DFT results

r2SCAN predicts that the B_C–H complex near the interface between SiO2 and the polar faces of 4H-SiC (3.8 Å into the 4H-SiC from its (0001) silicon-face interface with SiO2 (interface 1)) (remark: one site in one model; shallow levels aren't counted; the passivant doesn't stay bonded at the defect) has an equilibrium charge state for E_F = E_VBM of 4H-SiC of 0.00 e and a stable charge state at the CBM of 4H-SiC of -2 e.